According to GFN1-xTB (tight binding), Ge5Si (Imm2) (biaxially strained by +0.5% in the (001) plane) has a V/N of 24.1 A^3/atom.
According to WC, ZrTa2WC4 (Cmmm) (biaxially strained by +3% in the (010) plane) has a V/N of 11.8 A^3/atom.
According to GFN1-xTB (tight binding), InGa2N3 (P3m1) has a V/N of 14.2 A^3/atom.
According to PET-MAD-S 1.6 (machine-learned potential), P3Se2S (P-3m1) has a V/N of 18.0 A^3/atom.
At the PW91 level, Rb4PCl (P-6m2) shows a V/N of 37.3 A^3/atom.
At the PET-OMat-S (machine-learned potential) level, Ag2PbSnS4 (C2/m) shows a V/N of 21.5 A^3/atom.
According to DFT-LDA, TaVS5 (Pm) (at 2.5 GPa) has a V/N of 18.6 A^3/atom.
According to r2SCAN meta-GGA, WSiAs (P4/nmm) has a V/N of 15.4 A^3/atom.